DFT results

1. Tm<sub>4</sub>Na<sub>5</sub>Si<sub>4</sub>O<sub>16</sub>F (I-4): r²SCAN Fröhlich polaron constant α of conduction electrons 2.80, electron polaron binding energy E<sub>p</sub> 168 meV, electron polaron effective mass 0.87 mₑ, Fröhlich polaron coupling constant for holes 10.5, average longitudinal optical (LO) phonon energy 58 meV